First-principles data

With HSE06 ΔSCF on r2SCAN+rVV10 geometries, we obtain for a Si atom (in a molecule with no bond to the surface; bonded to 3 O and C) of intact adsorbed Si(nPr)(OMe)3 on OH-terminated amorphous SiO2 (4.1 OH nm⁻²) (surface coverage 0.69 nm⁻²) (remark: not checked against measurements; one small patch, and a learned potential made the glass; the surface is metastable, as it has a lower form) a core-level Si 2p3/2 binding-energy shift (relative to Si bonded to 3 O and C in gaseous Si(nPr)(OMe)3) of 0.32 eV.